PdPtCo₂ [#99], -1.2% (110) biaxial strain | GGA-PBE | volume 13.3 Å³ per atom
BiSb₃Se₃Te₃, two-dimensional structure | GGA-PBEsol | calculated band gap 0.79 eV
ordered In₀.₅Ga₀.₅P₀.₅As₀.₅ [#156], under uniaxial strain of +2.25% in the [0001] direction, other dimensions fixed | GGA-PBEsol (remark: without LO-TO splitting) | highest zone-center phonon frequency 321 cm⁻¹
Ta₂YLaO₈ [#3] | GGA-PBE | hole mass (harmonic mean over directions) 2.323 m_e
ordered Cd₀.₂₅Zn₀.₇₅S₀.₅Se₀.₅ [#156], +2.4% strain applied along the [11̄00] axis | GGA-PBE | mean transverse strain -0.677 %
ordered Li₃OCl₀.₅I₀.₅ [#123] | GGA-PBE | hole mass (harmonic mean over directions) 1.103 m_e
Bi₂Te₂Se, two-dimensional structure, both in-plane lattice constants changed by +0.75% | HSE06@PBE (remark: doubtful: the step to a band edge, which was taken from another method's bands, may not hold here) | ionization potential 5.66 eV
SnRbCsF₆ [#156] | DFT-LDA (remark: doubtful) | hole mass (harmonic mean over directions) 1.775 m_e
WSe3 [P21/c] | r2SCAN meta-GGA (remark: doubtful: it includes the strain energy of another functional's geometry) | formation energy -0.09 eV per atom
orthorhombic CrNa₂O₄ | B3LYP (remark: doubtful) | calculated band gap 4.49 eV
Ge3Cl8 [P21/c], +0.8% uniaxial strain along [010] | DFT-LDA (remark: doubtful) | mean electron effective mass 1.44 electron masses
CSi₇ [#160] | PET-OMat-S (machine-learned potential) | volume 17.8 Å³ per atom
C [#227] | GGA-PBEsol | bulk modulus 449 GPa [observed: bulk modulus = 444.8 GPa (diamond, single crystal, natural isotopic composition, 1.1% 13C, Brillouin scattering)]
BN [#225] | r2SCAN meta-GGA (remark: doubtful: it includes the strain energy of another functional's geometry) | energy relative to the wurtzite structure 1856 meV/atom
SnSi3O8 [Pmm2], +1% uniaxial strain along [001] | GGA-PBE | calculated smallest direct gap 2.984 eV
Cd₂Hf₃Ca₃C₂ [#115] | r2SCAN meta-GGA | volume 21.2 Å³ per atom